Compound & System & Functional & Remark & Result \\
\hline
4H-SiC & substitutional rhenium impurity at the silicon site, lowest-energy configuration for each charge state & DD-r2SCAN & not checked against measurements & V$_{rel}$ (q = +1, E$_F$ = VBM) 6.1 Å^3; relaxation volume of the defect with charge +1, electron chemical potential at the CBM 6.5 Å^3; strain derivative of the defect formation energy, dE_f/dε, for biaxial tension in the (001) plane, q = +1, E$_F$ at the VBM -219 meV/%; dE^f/dε under [100] uniaxial tension, charge state +1, E$_F$ = E$_V$ -87 meV/% \\
amorphous oxide of Ga and Zn in the atomic ratio 1:2 & H atom (neighbours Ga at 1.60 Å (which has 3 O), Zn at 1.82 Å (3 O); nearest O at 2.64 and 2.66 Å) at an O vacancy holding one H (charge 0; as H on metal; the missing O was bonded to 2 Ga and 1 Zn; nearest metals Zn at 1.6 Å, Ga at 2.0 Å, Ga at 2.6 Å, Ga at 3.2 Å and Zn at 3.2 Å) & r2SCAN & a learned potential made the glass; it may ionize in a larger cell; this form is never the stable one in HSE06 & s-orbital spin population in the atom's PAW sphere 0.002 electrons \\